the study of adsorption in HSE06 (starting from r2SCAN's structures) gives the (0001) surface of Sc6Hf7Ti3AsTe31 (P3m1) an adsorption energy of COOH by HSE06 of -0.53 eV, an adsorption energy of HCOO by HSE06 of -0.37 eV and an adsorption energy of COOH less that of HCOO by HSE06 of -0.16 eV.